First-principles data

| Compound | Case | Method | Remark | Mean F-Zn ICOHP (added F bonded to 1 Ga and 1 Zn) [eV] | Mean F-Zn bond order ICOBI (added F bonded to 1 Ga and 1 Zn) | Mean F-Ga ICOHP (added F bonded to 1 Ga and 1 Zn) [eV] | Mean F-Ga bond order ICOBI (added F bonded to 1 Ga and 1 Zn) |
|---|---|---|---|---|---|---|---|
| HF-treated amorphous InGaZnO4 (bare before treatment, 7.7 HF/nm² adsorbed) | 1.16 nm^2 surface supercell | r2SCAN+rVV10 | a rebuilt layer, which a real surface needn't reach; from a provisional projection; one patch of a glass that a learned potential made | -1.14 | 0.12 | -5.54 | 0.47 |